Calculated properties

Ti8C3N2(20-1) surface (C2/m) by r²SCAN (remark: on the Ti2C side of (20−1), O next to Ti, H to C and Ti) => barrier to splitting adsorbed H2O in r2SCAN 0.61 eV, transition-state energy for splitting H2O in r2SCAN -0.337 eV
Li2PdSb(110) surface (F-43m) by r²SCAN (remark: on (110), O next to Li, H to Pd) => barrier to splitting adsorbed H2O in r2SCAN 0.39 eV, transition-state energy for splitting H2O in r2SCAN -0.53 eV, energy of H2O's fragments side by side in r2SCAN -1.34 eV
TaNb6Ga (Pm-3), (100) surface by r²SCAN (remark: on the Nb2Ga side of (100), next to Nb) => barrier to splitting adsorbed H2O in r2SCAN 0.30 eV, energy of H2O's fragments side by side in r2SCAN -2.67 eV, transition-state energy for splitting H2O in r2SCAN -0.626 eV
PrCuGe2(131) surface (Cmcm) by r²SCAN (remark: on (131), O next to Pr, H to Ge and Pr) => barrier to splitting adsorbed H2O in r2SCAN 0.66 eV, transition-state energy for splitting H2O in r2SCAN -0.138 eV
PdTl2As (R3m), (0001) surface by r²SCAN (remark: on the first side of (0001), O next to Tl, H to As) => barrier to splitting adsorbed H2O in r2SCAN 1.21 eV, barrier to splitting gaseous H2O in r2SCAN 1.09 eV, energy of H2O's fragments side by side in r2SCAN 0.83 eV, transition-state energy for splitting H2O in r2SCAN 1.092 eV
Zr3N(11-23) surface (R-3c) by r²SCAN (remark: on (11−23), nearest to Zr) => barrier to splitting adsorbed H2O in r2SCAN 0.10 eV
ZrPt2Cu (Pmmn), (100) surface by r²SCAN (remark: on (100), O next to Zr, H to Pt and Zr) => barrier to splitting adsorbed H2O in r2SCAN 0.41 eV, transition-state energy for splitting H2O in r2SCAN -0.624 eV
eta-Nb3Ni2Si(110) surface by r²SCAN (remark: on the Ni side of (110), next to Nb) => barrier to splitting adsorbed H2O in r2SCAN 0.12 eV
MnRh4In3(100) surface (P4/mmm) by r²SCAN (remark: on the MnRh2In side of (100), O next to Mn, H to Rh) => barrier to splitting adsorbed H2O in r2SCAN 0.62 eV, barrier to splitting gaseous H2O in r2SCAN 0.16 eV, transition-state energy for splitting H2O in r2SCAN 0.156 eV
Ti3Rh5(041) surface (Pbam) by r²SCAN (remark: on (041), O next to Ti, H to Rh and Ti) => barrier to splitting adsorbed H2O in r2SCAN 0.27 eV, transition-state energy for splitting H2O in r2SCAN -0.739 eV, energy of H2O's fragments side by side in r2SCAN -2.05 eV
Ag2Te2S(001) surface (C2/m) by r²SCAN (remark: on (001), O next to Ag and Te, H to S) => barrier to splitting adsorbed H2O in r2SCAN 1.20 eV, transition-state energy for splitting H2O in r2SCAN 0.945 eV
CuNbTe2(10-1) surface (P2_1/m) by r²SCAN (remark: on (10−1), O next to Nb, H to Nb and Te) => barrier to splitting adsorbed H2O in r2SCAN 1.56 eV, barrier to splitting gaseous H2O in r2SCAN 0.99 eV, energy of H2O's fragments side by side in r2SCAN 0.74 eV, transition-state energy for splitting H2O in r2SCAN 0.99 eV